a Pt₂Si contact on Si(110), with segregated Cl was studied in r²SCAN with HSE06 band edges (remark: this method failed its lab check), where its electron barrier equals 0.61 eV and its hole barrier equals 0.51 eV.
Within r²SCAN with hybrid band edges, the interface between a-Ti₀.₆Be₀.₄O₁.₁₆N₀.₂₉ and 4H-SiC (remark: a learned potential made the glass; this method failed a lab check: barrier for electrons) is found to have an electron barrier of -0.833 eV.
Within r²SCAN with HSE06 band edges, a Ti₂AlN contact on diamond(001) (remark: this method failed its lab check) is found to have an electron barrier of 3.84 eV and a hole barrier of 1.46 eV.
Within r²SCAN+rVV10 with HSE06 band edges, α-W(110) deposited on NaErS₂(10-14) (remark: this method failed a lab check: a barrier's change between two metals on one substrate; 4f levels left out) is found to have an electron barrier of 0.56 eV and a hole barrier of 2.58 eV.
Al(110) deposited on Gd₂O₃(110) was studied in r²SCAN+rVV10 with HSE06 band edges (remark: this method failed a lab check: a barrier's change between two metals on one substrate; 4f levels left out), where its electron barrier equals 0.69 eV and its hole barrier equals 4.70 eV.
germanium replacing silicon at the interface between CoSi₂(110) and Si(110) (1.59 × 10¹⁴ atoms per square centimeter) was studied in DFT-r2SCAN (remark: an idealized interface; this method failed its lab check), where its electron barrier equals 0.33 eV and its hole barrier equals 0.45 eV.
Ir(111) on Ga2O3(0001) (corundum structure) was studied in r²SCAN+rVV10 with HSE06 band edges, where its electron barrier equals 2.28 eV. Measurements on Ir on Ga2O3 (β) find a Schottky barrier for electrons of 1.29 eV (n-type, e-beam evaporated contact, ideality factor 1.45, I-V).
Within r²SCAN+rVV10 with HSE06 band edges, Fd-3m TiW(111) [bcc (111)] on P63/mmc InSe(0001) (remark: this method failed a lab check: a barrier's change between two metals on one substrate) is found to have an electron barrier of 0.70 eV and a hole barrier of 0.42 eV.